r2SCAN, against HSE06's band edges predicts that interstitial Br in wurtzite CdTe in P6_3mc has a defect donor level below the conduction band edge of 0.85 eV, an acceptor level position above Ev of 0.70 eV and a depth ΔE of the deepest defect level from the closer of Ec and Ev of 0.70 eV.
r2SCAN gives MnFe14Si in Cmmm a formation enthalpy of -0.03 eV atom⁻¹.
r2SCAN gives a (001) slab of Sr3Cu2Sc2O5S2 in I4/mmm a surface formation energy of 0.74 J m⁻².
r2SCAN predicts that delafossite CuScO2 in R-3m has a mass density of 4.59 g/cm^3, an energy above the convex hull of competing phases of 12 meV/atom and an E_coh of 5.99 eV atom⁻¹.
r2SCAN+rVV10, against HSE06's band edges gives Tl incorporated on the Zn sublattice in Zn3TeSe2 in Cc a defect donor level below the conduction band edge of 0.96 eV, a depth ΔE of the deepest defect level from the closer of Ec and Ev of 0.96 eV, a photon energy ħω_max at the maximum of the defect emission band of 0.92 eV and a classical energy barrier to non-radiative capture at the defect of 0.54 eV.
r2SCAN+rVV10, against HSE06's band edges predicts that Sn on Te's site in GeAs4Te7 in P-3m1 has an acceptor level position above Ev of 0.16 eV and a depth ΔE of the deepest defect level from the closer of Ec and Ev of 0.16 eV.
r2SCAN gives a (100) slab of CoRu3Sn in Cm a meta-GGA (r2SCAN) adsorption energy for *H of -0.31 eV, a meta-GGA (r2SCAN) adsorption energy for *N of -0.74 eV and a r2SCAN adsorption energy of H relative to that of N of 0.423 eV.
r2SCAN+rVV10 gives InSb2Se3 in C2/m a formation enthalpy of -0.26 eV atom⁻¹.
r2SCAN gives ordered IrSn0.0625Si0.9375 in Cm a total magnetic moment per atom of 0.00 Bohr magnetons per atom.
HSE06 gives ordered BeGeAs0.5P1.5 in C2 a theoretical energy gap of 1.46 eV.
r2SCAN+rVV10 gives ordered ZnTe0.8S0.2 in I-4 a V/N of 26.3 A^3/atom.
r2SCAN predicts that a (211) slab of Cu3Au-type NiPt3 has a workfunction of 5.15 eV.
r2SCAN predicts that Co6H in P-3m1 has a V/N of 9.7 A^3/atom.
HSE06 gives Hg5Te4S in R3m a theoretical energy gap of 0.00 eV.
r2SCAN predicts that a (101) slab of K3Au5In in Imma has a workfunction of 2.61 eV.
r2SCAN predicts that the (11-20) surface of Ni2ZrGe in P63/mmc has a workfunction of 4.37 eV.